Calculations on strontium chromium tantalum oxide (Sr3CrTaO7) (I4mm, No. 107) with PBE+U yield a lattice constant a of 3.993 Å and a lattice constant c of 20.94 Å. Calculations on a sheet of Bi2Te3 (+0.75% biaxial strain in its plane) with PET-OMAD-S (machine-learned potential) (remark: without LO-TO splitting) yield a top optical phonon of 149 cm⁻¹. With PBE0@PBE, we obtain for indium gallium phosphide (InGaP2) (P3m1, No. 156) (at p = 6 GPa) a computed smallest direct gap of 2.210 eV. In experiments on Ga0.5In0.5P (alloy, F-43m) at ambient pressure, the band gap is 1.85 eV (direct). Calculations on Ag2FCl (R-3m, No. 166) with PET-MAD-S 1.6 (machine-learned potential) yield an energy of formation of -0.9 eV per atom. With r2SCAN meta-GGA, we obtain for TiP-type MoC (with the lattice vectors of MoN) a density of states within about 0.2 eV of the Fermi level of 0.310 states/eV per atom. With rSCAN, we obtain for SrAl2TiO6 (R32) a hole mass (harmonic mean over directions) of 1.334 m_e. Calculations on GaAlNAs (P3m1) with DFT (PBE) yield a lattice constant a of 3.609 Å, a lattice constant c of 18.01 Å, a density of 4.553 g/cm³ and a mean distance to the nearest neighbour of 2.102 Å. Calculations on beta-PbF2 (shear strain of +4.5% between the [110] and [001] directions) with r2SCAN meta-GGA yield a static permittivity of 32. Experiment gives unstrained PbF2 (cubic, Fm-3m) a static permittivity of 29.3 (temperature doubtful, printed as about 20 K). With DFT (PBE), we obtain for KHAs2O6 (P21/c, No. 14) (+2.4% (100) biaxial strain) an energy relative to the unstrained cell of 3.356 meV/atom and a mean in-plane stress, positive in tension of 1.711 GPa. With r2SCAN meta-GGA, we obtain for aluminum antimonide (AlSb) (F-43m, No. 216) a computed smallest direct gap of 2.003 eV. In experiments on it, the smallest direct gap is 2.15 eV. With DFT (PBEsol), we obtain for cesium mercury sulfide (Cs2HgS2) (Pbam, No. 55) a density of 4.872 g/cm³, a mean distance to the nearest neighbour of 2.809 Å, a lattice constant a of 7.916 Å, a lattice constant b of 10.10 Å, a lattice constant c of 4.524 Å and a mean distance from the S site to its first shell of neighbours of 2.311 Å. With DFT (PBEsol), we obtain for chalcopyrite AgGaSe2 (+1.6% [100] uniaxial strain) an energy relative to the unstrained cell of 0.673 meV/atom and a uniaxial stress, positive in tension of 0.573 GPa.